Calculated properties

crystal; symmetry; system; method; remark; result
AgPtAu2Al4; P2_1, No. 4; -; DFT (r2SCAN); -; N(E) within ~0.4 eV of E_F 0.168 states/eV per atom
FeAl6; Cmcm, No. 63; -; r2SCAN+rVV10; -; N(E) within ~0.4 eV of E_F 0.306 states/eV per atom
Zr3InB; Pm-3m, No. 221; -; DFT (LDA); -; N(E) within ~0.4 eV of E_F 0.598 states/eV per atom
TaNbCu2Al2; Amm2, No. 38; neutral antisite aluminum on the copper sublattice (AlCu) (site 2 of 3), 36-atom host supercell; DFT (PBEsol); -; N(E) within ~0.4 eV of E_F 0.584 states/eV per atom
Ca2ZnGa3Al4; P-4m2, No. 115; neutral antisite aluminum on the gallium sublattice (AlGa) (4-fold site), 30-atom host supercell; r2SCAN+D4; -; N(E) within ~0.4 eV of E_F 0.226 states/eV per atom
PdTe4; Pmna, No. 53; substitutional selenium on the tellurium site (SeTe) (4-fold site), substituted fraction x = 1/32; rVV10; -; N(E) within ~0.4 eV of E_F 0.549 states/eV per atom
HfScMn4Al8; P4/mmm, No. 123; -; rVV10; -; "N(E) within ~0.4 eV of E_F 0.706 states/eV per atom; spin polarization P close to the Fermi level 6.94 %; isotropic shear modulus μ (Hill approximation) 75.75 GPa; Young's modulus E in the Hill approximation 186.7 GPa; highest Γ-point phonon frequency of the simulation cell 399.9 cm^-1; largest local magnetic moment (spin contribution) 2.053 μ_B"
Ti5Ge2Bi; Fmmm, No. 69; -; r2SCAN+SOC; -; N(E) within ~0.4 eV of E_F 0.967 states/eV per atom
WMo7; R-3m; neutral Mo vacancy (site 1 of 3), 32-atom cell; DFT (PBEsol); doubtful; N(E) within ~0.4 eV of E_F 0.604 states/eV per atom
SrPtAs; I4_1md, No. 109; -; hybrid DFT (HSE06); -; N(E) within ~0.4 eV of E_F 0.329 states/eV per atom
Zr4NiPtGe2Si2; Cm, No. 8; -; DFT (LDA); -; N(E) within ~0.4 eV of E_F 0.505 states/eV per atom
Mg2YSnN; P4/mmm; neutral Mg-on-Sn antisite, 30-atom cell; HSEsol; -; N(E) within ~0.4 eV of E_F 0.138 states/eV per atom
MgHf3Pd4; P4/mmm, No. 123; -; DFT (r2SCAN); -; N(E) within ~0.4 eV of E_F 0.743 states/eV per atom
MgZr2As2; P4/mbm; Sc substituting for Zr, 1 in 12; HSE12; -; N(E) within ~0.4 eV of E_F 0.239 states/eV per atom
Ba2AuN2; P-1, No. 2; neutral barium vacancy (VBa), 30-atom host supercell; AM05; -; N(E) within ~0.4 eV of E_F 0.566 states/eV per atom
Sr2Zn3Ga5; P-4m2; neutral Sr vacancy, 30-atom cell; MS0; -; N(E) within ~0.4 eV of E_F 0.358 states/eV per atom